bare TiSi₂ (C54) (001), tricarbonyl(1,3-cyclohexadiene)ruthenium adsorbed, 1.57 nm² cell by r²SCAN+rVV10 (remark: not checked against measurements; includes a rearrangement of the surface; the adsorbed molecule has a nearly broken bond; the slab has a lower form) → molecular ΔE_ads (negative for binding) -3.22 eV
clean Cu(111), 1-octanethiol adsorbed, 1.48 nm² cell by r²SCAN+rVV10 → molecular ΔE_ads (negative for binding) -1.64 eV
clean W(110), (cyclopentadienyl)tris(dimethylamido)hafnium adsorbed on a full inhibitor layer of butanethiol (bound by BuSH → C4H9* + S* + ½ H2; 2.7 per nm²), 1.48 nm² cell by r²SCAN+rVV10 (remark: not checked against measurements) → molecular ΔE_ads (negative for binding) -0.92 eV
Cl-covered Si₀.₅Ge₀.₅(100)-(2×1) in which both atoms of every dimer carry one Cl each, PCl3 adsorbed, 1.22 nm² cell by r²SCAN+rVV10 (remark: not checked against measurements; one random arrangement of the alloy) → molecular ΔE_ads (negative for binding) -0.31 eV
bare Ru(0001), HfCl4 adsorbed on a full inhibitor layer of diethyl disulfide (bound by Et2S2 → 2 C2H5S*; 2.5 per nm²), less one molecule per cell,, 1.57 nm² cell by r²SCAN+rVV10 (remark: not checked against measurements) → molecular ΔE_ads (negative for binding) -3.12 eV
clean Mo(110), TiCl4 adsorbed, 1.12 nm² cell by optB88-vdW//r²SCAN+rVV10 (remark: not checked against measurements; the adsorbed molecule has a nearly broken bond) → molecular ΔE_ads (negative for binding) -3.56 eV
amorphous HfO₂ film surface with an areal OH density of 6.7/nm², pivalic acid adsorbed, 1.19 nm² cell by HSE06-D3(BJ)//r²SCAN+rVV10 (remark: not checked against measurements; one patch of a glass that a learned potential made) → molecular ΔE_ads (negative for binding) -1.62 eV
amorphous SiO₂ film surface with an areal OH density of 4.1/nm², SiH3(NSi2H6) adsorbed, 1.45 nm² cell by optB88-vdW//r²SCAN+rVV10 (remark: not checked against measurements; one patch of a glass that a learned potential made; the slab has a lower form) → molecular ΔE_ads (negative for binding) -0.95 eV